{"formula": "PtNi3Si4(010) surface", "sg": "P2_1/m, no. 11", "case": "film thickness 6.8 Å", "xc": "DFT-PBEsol", "surface formation energy [J/m²]": 1.79}